Calculated properties

[rev-vdW-DF2//r²SCAN+rVV10] non-crystalline Al₂O₃ with 7.2 surface OH groups per square nanometer, reaction [C2H3O2]* + AlMe3 → Me* + [C2H3O2]AlMe2* (AlMe3 = trimethylaluminium) at a full inhibitor layer of acetic acid (bound by AcOH + OH* → C2H3O2* + H2O; 5.4 per nm²), 1.11 nm² surface unit cell (remark: not checked against measurements; from a constrained structure, not a true saddle; one patch of a glass that a learned potential made; the reference layer relaxed to a lower form; the slab has a lower form): transition-state energy (relative to the separated reactants) = 1.00 eV, activation barrier (from the adsorbed state) = 2.13 eV
[rev-vdW-DF2//r²SCAN+rVV10] non-crystalline SiO₂ with 4.1 surface OH groups per square nanometer, reaction WF6 → WF5* + F* at a full inhibitor layer of acetic acid (bound by AcOH + OH* → C2H3O2* + H2O; 3.4 per nm²), 1.45 nm² surface unit cell (remark: not checked against measurements; one patch of a glass that a learned potential made; the slab has a lower form): transition-state energy (relative to the separated reactants) = 0.91 eV, activation barrier (from the adsorbed state) = 1.23 eV, shift of the transition-state energy by the inhibitor (inhibited less uninhibited surface, each at its best site) = 0.37 eV
[HSE06-D3(BJ)//r²SCAN+rVV10] amorphous Si3N4 with 4.3 NH2 and 4.3 NH per nm², reaction [C5H9O2]* + Ru(EtCp)2 → EtCp* + [C5H9O2]Ru(EtCp) (Ru(EtCp)2 = bis(ethylcyclopentadienyl)ruthenium) at a full inhibitor layer of pivalic acid (bound by tBuCOOH + NH2* → C5H9O2* + NH3; 3.4 per nm²), less one molecule per cell,, 1.16 nm² cell (remark: not checked against measurements; from a constrained structure, not a true saddle; its edge-sharing tetrahedra may be unusually reactive; one patch of a glass that a learned potential made; the slab has a lower form): transition-state energy (relative to the separated reactants) = 5.76 eV, activation barrier (from the adsorbed state) = 6.61 eV
[rev-vdW-DF2//r²SCAN+rVV10] non-crystalline HfO₂ with 6.7 surface OH groups per square nanometer, reaction O-H* + Hf(MeCp)2Me2 → O-Hf(MeCp)Me2* + MeCpH (Hf(MeCp)2Me2 = dimethylbis(methylcyclopentadienyl)hafnium) at a full inhibitor layer of bis(dimethylamino)dimethylsilane (bound by SiMe2(NMe2)2 + H* → SiC4H12N* + C2H7N; 1.7 per nm²), less one molecule per cell,, 1.19 nm² surface unit cell (remark: not checked against measurements; an unconfirmed saddle; one patch of a glass that a learned potential made): transition-state energy (relative to the separated reactants) = 1.14 eV, activation barrier (from the adsorbed state) = 2.30 eV, shift of the transition-state energy by the inhibitor (inhibited less uninhibited surface, each at its best site) = 1.01 eV
[rev-vdW-DF2//r²SCAN+rVV10] bare C54-TiSi2(001), reaction Ru(chd)(CO)3 → C9H7O3Ru* + H* (by C-H scission; Ru(chd)(CO)3 = tricarbonyl(1,3-cyclohexadiene)ruthenium), 1.57 nm² cell (remark: r2SCAN+rVV10 missed its lab check on barriers; the slab has a lower form): transition-state energy (relative to the separated reactants) = -2.09 eV
[optB88-vdW//r²SCAN+rVV10] pristine Ru(0001), reaction Ru(tmm)(CO)3 → Ru(tmm)(CO)2* + CO* (Ru(tmm)(CO)3 = tricarbonyl(trimethylenemethane)ruthenium) at a full inhibitor layer of butylamine (bound by BuNH2 → C4H10N* + ½ H2; 2.5 per nm²), 1.57 nm² surface unit cell (remark: not checked against measurements; from a constrained structure, not a true saddle; the inhibitors move aside, over an unknown barrier; the top may be a constrained point on the way into the layer): transition-state energy (relative to the separated reactants) = 0.51 eV, shift of the transition-state energy by the inhibitor (inhibited less uninhibited surface, each at its best site) = 3.66 eV
[optB88-vdW//r²SCAN+rVV10] clean TiN(100), reaction MoOCl4 → MoOCl3* + Cl* at a full inhibitor layer of aniline (bound by aniline → C6H6N* + ½ H2; 4.5 per nm²), less one molecule per cell,, 1.78 nm² surface unit cell (remark: not checked against measurements): transition-state energy (relative to the separated reactants) = -3.22 eV, activation barrier (from the adsorbed state) = 0.66 eV, shift of the transition-state energy by the inhibitor (inhibited less uninhibited surface, each at its best site) = 1.54 eV, reaction energy (from the separated reactants to the adsorbed products) = -3.38 eV
[r²SCAN+rVV10] bare W(110), reaction MoCl5 → MoCl5* (between the inhibitors) at a full inhibitor layer of ethanol (bound by EtOH → C2H5O* + ½ H2; 6.7 per nm²), less one molecule per cell,, 1.48 nm² cell (remark: not checked against measurements; the inhibitors move aside, over an unknown barrier; the reference layer relaxed to a lower form; the top may be a constrained point on the way into the layer): transition-state energy (relative to the separated reactants) = -1.59 eV
[rev-vdW-DF2//r²SCAN+rVV10] hydroxylated monoclinic ZrO2(-111), with 4.5 bridging OH per nm², reaction [C6H6N]* + Hf(NMe2)4 → NMe2* + [C6H6N]Hf(NMe2)3* (Hf(NMe2)4 = tetrakis(dimethylamido)hafnium) at a full inhibitor layer of aniline (bound by aniline + OH* → C6H6N* + H2O; 2.3 per nm²), 1.33 nm² cell (remark: not checked against measurements; from a constrained structure, not a true saddle; the top may be a constrained point on the way into the layer): transition-state energy (relative to the separated reactants) = -0.32 eV
[RPBE//r²SCAN+rVV10] otherwise H-covered 4H-SiC(0001), reaction NH3(g) → NH2* + H* (dissociative adsorption) at two neighbouring top atoms (bare Si and bare Si), 0.98 nm² cell (remark: r2SCAN+rVV10 missed its lab check on barriers; a spin crossing wasn't calculated; its electronic state is in doubt): transition-state energy (relative to the separated reactants) = -1.11 eV
[r²SCAN+rVV10] pristine Cu(111), reaction Ru(dmbd)(CO)3 → Ru(CO)3* + dmbd* (Ru(dmbd)(CO)3 = tricarbonyl(2,3-dimethylbutadiene)ruthenium) at a full inhibitor layer of pyridine (bound by pyridine → C5H4N* + ½ H2; 4.7 per nm²), 1.48 nm² surface unit cell (remark: not checked against measurements; a surface atom is drawn up, over an unknown barrier; from a constrained structure, not a true saddle): transition-state energy (relative to the separated reactants) = 3.18 eV, activation barrier (from the adsorbed state) = 3.70 eV
[rev-vdW-DF2//r²SCAN+rVV10] pristine Co(0001), reaction Ru(EtCp)2 → C14H17Ru* + H* (by C-H scission; Ru(EtCp)2 = bis(ethylcyclopentadienyl)ruthenium) at a full inhibitor layer of ethanol (bound by EtOH → C2H5O* + ½ H2; 5.4 per nm²), 1.47 nm² surface unit cell (remark: not checked against measurements; an unconfirmed saddle; the inhibitors move aside, over an unknown barrier): transition-state energy (relative to the separated reactants) = 2.22 eV, activation barrier (from the adsorbed state) = 2.77 eV, shift of the transition-state energy by the inhibitor (inhibited less uninhibited surface, each at its best site) = 2.60 eV
[rev-vdW-DF2//r²SCAN+rVV10] pristine Mo(110), reaction Mo(MeCp)(CO)2(NO) → Mo(MeCp)(CO)2(NO)* (between the inhibitors; Mo(MeCp)(CO)2(NO) = dicarbonyl(methylcyclopentadienyl)(nitrosyl)molybdenum) at a full inhibitor layer of butanethiol (bound by BuSH → C4H9S* + ½ H2; 5.9 per nm²), less one molecule per cell,, 1.54 nm² surface unit cell (remark: not checked against measurements; the inhibitors move aside, over an unknown barrier; the top may be a constrained point on the way into the layer): transition-state energy (relative to the separated reactants) = 0.77 eV, activation barrier (from the adsorbed state) = 1.12 eV